## GaAl$_{4}$Sb$_{5}$ [Cm], +1.2% biaxial strain parallel to (100)
PET-OMat-S (machine-learned potential) results
strain energy per atom: 2.522 meV per atom
mean biaxial stress (tension positive): 1.121 GPa

## HgZnF$_{4}$ [I4$_{1}$/amd]
SevenNet-0 (machine-learned potential) results
average volume per atom: 12.7 Å3/atom

## PbCaHf$_{2}$O$_{6}$ [Pmm2], 6 GPa
SevenNet-0+D3(BJ) (machine-learned potential) results
average volume per atom: 13.5 Å3/atom

## CuSn$_{4}$ [Ccce], (010) biaxial strain, ε$_{∥}$ = +3%, ε$_{⊥}$ = 0
GGA-PBE results
mean biaxial stress (tension positive): 3.028 GPa